compound; case; functional; work function of the adsorbate-covered surface at 13.9 per nm² [eV]; mean Bader charge per adsorbate at 13.9 per nm² [e]; work function of the adsorbate-covered surface at 15.9 per nm² [eV]; mean Bader charge per adsorbate at 15.9 per nm² [e]
rhodium (111) surface with adsorbed CH; 1.01 nm² cell; rev-vdW-DF2; 3.42; -0.25; 3.17; -0.25